{"compound": "monoclinic La6CO5", "space_group": "No. 12", "system": "neutral point defect V_La (site 1 of 2), pure-element reservoirs, 36-atom supercell", "method": "MACE-MPA-0 (machine-learned potential)", "formation enthalpy [eV]": 2.12}
{"compound": "triclinic Mg2Nb2O7", "space_group": "No. 2", "method": "optB88-vdW", "calculated widest band gap in the vicinity of the Fermi level [eV]": 3.452, "calculated E_LUMO − E_HOMO [eV]": 3.452}
{"compound": "SrCoSi", "space_group": "P4/nmm", "system": "(100) surface, 9.7 Å film", "method": "DFT (LDA)", "work function φ [eV]": 3.33}
{"compound": "monoclinic Mn2Pd6Ag(100) slab", "space_group": "No. 12", "system": "8.2 Å thick film", "method": "DFT-r2SCAN", "remark": "not the ground state", "specific surface energy [J/m^2]": 1.72}
{"compound": "NiO2", "system": "Cl substituting for O in a sheet, 1 in 24", "method": "DFT-r2SCAN", "M_tot per cell [Bohr magnetons]": 1}
{"compound": "hexagonal Sc3RuAl3Sn2(10-10) slab", "space_group": "No. 189", "system": "12.0 Å thick film", "method": "r2SCAN+rVV10", "work function φ [eV]": 3.63}
{"compound": "monoclinic CoNi2Al4", "space_group": "No. 12", "method": "DFT-r2SCAN", "electronic DOS in a window of about ±0.2 eV centered on the Fermi energy [states/eV per atom]": 0.330}
{"compound": "orthorhombic YPtSi", "space_group": "No. 62", "system": "neutral point defect Pt_Si, cell size N_atoms = 24", "method": "DFT-HSE06", "electronic DOS in a window of about ±0.4 eV centered on the Fermi energy [states/eV per atom]": 0.368}